Q: What does r2SCAN give for interstitial H in amorphous In-Ga-Zn oxide (In:Ga:Zn = 2:1:3) (charge -1, with H bonded to Zn at 1.69 Å, Zn at 1.86 Å, and 2.66 Å from the nearest O) (remark: a learned potential made the glass; this method's wavenumbers just missed their lab check)?
A: The wavenumber of the stiffest harmonic H mode is 1373 1/cm and the H Bader charge is -0.44 e.

Q: What does r2SCAN give for an O vacancy holding one H in amorphous In-Ga-Zn oxide (In:Ga:Zn = 3:1:2) (charge +1, with H bonded to Zn at 1.68 Å, In at 1.84 Å, and 2.64 Å from the nearest O) (remark: a learned potential made the glass; this method's wavenumbers just missed their lab check)?
A: The wavenumber of the stiffest harmonic H mode is 1610 1/cm and the H Bader charge is -0.44 e.

Task: estimate the r2SCAN result for an O vacancy holding one H in amorphous In-Ga-Zn oxide (In:Ga:Zn = 1:1:2) (charge -1, with H bonded to Zn at 1.68 Å, In at 1.91 Å, and 2.59 Å from the nearest O) (remark: a learned potential made the glass; this method's wavenumbers just missed their lab check).
Answer: wavenumber of the stiffest harmonic H mode 1553 1/cm and H Bader charge -0.47 e

Q: What does r2SCAN give for a-In-Ga-Zn-O (In:Ga:Zn = 2:2:1) containing an H_i defect (charge -1, with H bonded to In at 1.81 Å, Ga at 1.91 Å, and 2.42 Å from the nearest O) (remark: a learned potential made the glass; this method's wavenumbers just missed their lab check)?
A: The wavenumber of the stiffest harmonic H mode is 1518 1/cm and the H Bader charge is -0.43 e.